Calculated properties

Task: estimate the MACE-MPA-0 (machine-learned potential) result for SrAl2ZrO6 (space group P4/mmm).
Answer: second-order elastic constant C$_{44}$ 134.1 GPa